PrCu2Si2 in I4/mmm, (100) surface, 6.0 Å film / DFT (PBEsol) / electron work function: 3.94 eV